Simulation summary

Within DFT (PBEsol), tetragonal SnCl2F in I4/mmm (pressure: 2 GPa) is found to have an average electron effective mass of 0.25 m_e.
Within DFT-LDA, monoclinic NaAlSiO4 in C2 (remark: doubtful: it includes the strain energy of another functional's geometry) is found to have a configurational energy relative to the ordered I-4 structure containing 100% unlike pairs of 39.39 meV per atom.
Within HSE06 hybrid DFT, monoclinic Hf7Ga2O6 in C2/m is found to have a DOS within ~0.4 eV of EF of 0.190 states/eV per atom.
MnFe4Co2Ni in I4/mmm was studied in HSE06 hybrid DFT (remark: doubtful: it includes the strain energy of another functional's geometry), where its formation energy per atom equals -0.10 eV/atom.